crystal, case, method, remark, "activation energy of permeation (per atom, from F2 gas) [eV]", activation energy of diffusion [eV]
additional F atom in a-Ru50Ta50, "in one cell, at the highest saddle of the easiest endless path, with nearby atoms Ta 2.07, Ta 2.08, Ru 2.18 Å away, without zero-point energy", r2SCAN, "not checked against measurements; a saddle's energy may be too low, if the glass itself settled; for H in metallic glasses such barriers are mostly above the measured ones; a learned potential made the glass", -0.71, 1.84